DFT results

crystal & space group & system & theory & remark & result & experiment \\
\hline
AgNCO & P2$_{1}$/m & substitutional phosphorus impurity at the oxygen site ($\mathrm{P_{O}}$), on 1 of 8 sublattice sites & HSE06+D3(BJ) & - & calculated largest energy gap near the Fermi level 1.085 eV; calculated occupied-unoccupied gap 0.640 eV; total magnetization of the cell 1 μB; largest local spin magnetic moment μ$_{spin}$ 0.124 μB & - \\
ilmenite CdSnO3 & R-3 & - & HISS & - & calculated largest energy gap near the Fermi level 4.021 eV; calculated occupied-unoccupied gap 4.021 eV & band gap 3.07 eV (ilmenite) \\
GaAl4P2As3 & R3m & neutral As vacancy (site 3 of 3), 70-atom cell & hybrid DFT (HSE06) & - & calculated largest energy gap near the Fermi level 1.491 eV; calculated occupied-unoccupied gap 0.000 eV & - \\
Ba$_{2}$LaNbO$_{6}$ & R$\bar{3}$ & substitutional titanium impurity at the niobium site ($\mathrm{Ti_{Nb}}$), on 1 of 4 sublattice sites & DSH & - & calculated largest energy gap near the Fermi level 3.298 eV; total magnetization of the cell 1 μB; largest local spin magnetic moment μ$_{spin}$ 0.177 μB & - \\
germanium disulfide & P4$_{2}$/nmc & substitutional iron impurity at the germanium site ($\mathrm{Fe_{Ge}}$), on 1 of 8 sublattice sites & MS1 & doubtful: the moment doesn't fit the electron count, so bands are partly filled on this k-mesh & calculated largest energy gap near the Fermi level 0.378 eV; calculated occupied-unoccupied gap 0.000 eV & undoped GeS2 (amorphous): optical gap 3.07 eV \\
Cs$_{2}$PtH$_{4}$ & P4$_{2}$/mnm & - & GW (G₀W₀@r2SCAN) & - & calculated largest energy gap near the Fermi level 5.111 eV; calculated occupied-unoccupied gap 5.111 eV & - \\
nickel selenate & Cmcm & - & DFT-PBEsol & - & calculated largest energy gap near the Fermi level 0.312 eV; calculated occupied-unoccupied gap 0.312 eV & - \\
ordered WSe$_{0.75}$Te$_{1.25}$ & P3m1 & substitutional arsenic impurity at the tellurium site ($\mathrm{As_{Te}}$) (site 3 of 5), on 1 of 15 sublattice sites & vdW-DF-C09 & doubtful & calculated largest energy gap near the Fermi level 0.449 eV & - \\
In$_{2}$GaAl$_{4}$As$_{7}$ & R3m & - & DFT (r2SCAN) & - & calculated largest energy gap near the Fermi level 0.954 eV; calculated occupied-unoccupied gap 0.954 eV & - \\
HgZnS2 & Pna21 & - & hybrid DFT (HSE06) & - & calculated largest energy gap near the Fermi level 1.722 eV; calculated occupied-unoccupied gap 1.722 eV & - \\
GaAlAs2 & P1 & - & vdW-DF-cx & - & calculated largest energy gap near the Fermi level 0.997 eV; calculated occupied-unoccupied gap 0.997 eV & - \\
ordered AlP$_{0.5}$As$_{0.5}$ & Pca2$_{1}$ & substitutional germanium impurity at the arsenic site ($\mathrm{Ge_{As}}$), on 1 of 8 sublattice sites & hybrid DFT (HSE06) & - & calculated largest energy gap near the Fermi level 0.867 eV; calculated occupied-unoccupied gap 0.000 eV & - \\
CdSn3Zn2O6 & Cm & - & rVV10 & - & calculated largest energy gap near the Fermi level 0.933 eV; calculated occupied-unoccupied gap 0.933 eV & - \\
La$_{2}$NiZnO$_{6}$ & C2/m & neutral missing lanthanum atom ($\mathrm{v_{La}}$), 40-site supercell & DFT (LDA) & doubtful & calculated largest energy gap near the Fermi level 0.345 eV & - \\
cadmium stannate & Pbam & neutral cadmium self-interstitial ($\mathrm{Cd_{i}}$), 28-site supercell & hybrid DFT (HSE06) & - & calculated largest energy gap near the Fermi level 1.165 eV; calculated occupied-unoccupied gap 0.000 eV & - \\
Pb$_{6}$SSe$_{4}$Te & P1 & neutral tellurium on the selenium site ($\mathrm{Te_{Se}}$) (site 4 of 4), 36-site supercell & hybrid DFT (HSE06) & - & calculated largest energy gap near the Fermi level 0.648 eV; calculated occupied-unoccupied gap 0.648 eV & - \\